compound & symmetry & functional & energy of mixing from InSe and AlSe in the P63/mmc structure [meV/atom] \\
\hline
Al5In3Se8 & Cm & HSE06+D3 & -2.632 \\